Simulation summary

GeH(C2H4) + H⁺ + 2e⁻ channel in the electron ionization of gas-phase GeH2(C2H4)
functional: PBE0-D3(BJ)//ωB97X-D3(BJ)
remark: not checked against measurements
thermochemical threshold energy at 0 K: 16.40 eV

InAs (F-43m) with Si on 3.12% of the In sites (5.6×10²⁰ cm⁻³), periodic array of neutral dopants, at the undoped r2SCAN+rVV10 lattice, no spin-orbit coupling
functional: LAK on r2SCAN geometries
remark: the same calculation in HSE06 missed its lab check; the sampled k-points may miss some valleys
rise of the absorption edge (undoped host with as many electrons in jellium): 1.282 eV
optical effective mass (undoped host with as many electrons in jellium): 0.251 m_e
unscreened plasma energy (undoped host with as many electrons in jellium): 1.75 eV